Calculated properties

## monoclinic ordered Hg0.5Cd0.5Se [Cm]
r2SCAN+rVV10 results
remark: without LO-TO splitting
maximum zone-center phonon frequency (no LO-TO splitting): 189 cm⁻¹

## cubic Er3Cu3Sb4 [I-43d]
r²SCAN results
remark: without LO-TO splitting
maximum zone-center phonon frequency (no LO-TO splitting): 214 cm⁻¹

## trigonal SrMgCr2O8 [P-3m1]
r²SCAN results
remark: has imaginary modes; without LO-TO splitting
maximum zone-center phonon frequency (no LO-TO splitting): 997 cm⁻¹

## Ti2CN [P4/mmm]
r²SCAN results
remark: without LO-TO splitting
maximum zone-center phonon frequency (no LO-TO splitting): 608 cm⁻¹

## orthorhombic Al5Sb3Te3 [Pmm2]
r2SCAN+rVV10 results
remark: without LO-TO splitting
maximum zone-center phonon frequency (no LO-TO splitting): 362 cm⁻¹

## triclinic Bi3NbO7 [P-1]
r²SCAN results
remark: has imaginary modes; without LO-TO splitting
maximum zone-center phonon frequency (no LO-TO splitting): 803 cm⁻¹

## orthorhombic Tl2Ni3Se4 [Fmmm]
r²SCAN results
remark: without LO-TO splitting
maximum zone-center phonon frequency (no LO-TO splitting): 298 cm⁻¹

## monoclinic Cu2MgF8 [P21/c]
r²SCAN results
remark: without LO-TO splitting
maximum zone-center phonon frequency (no LO-TO splitting): 716 cm⁻¹

## orthorhombic Er2B2O5Cl2 [Pbam]
r²SCAN results
remark: without LO-TO splitting
maximum zone-center phonon frequency (no LO-TO splitting): 1490 cm⁻¹

## hexagonal KMn(CO3)F [P-6c2]
r2SCAN+U results
remark: without LO-TO splitting
maximum zone-center phonon frequency (no LO-TO splitting): 1446 cm⁻¹

## triclinic CrNbF6 [P-1]
r2SCAN+U results
remark: without LO-TO splitting
maximum zone-center phonon frequency (no LO-TO splitting): 601 cm⁻¹

## rhombohedral Zn2Al3CrO8 [R-3m]
r2SCAN+U results
remark: without LO-TO splitting
maximum zone-center phonon frequency (no LO-TO splitting): 752 cm⁻¹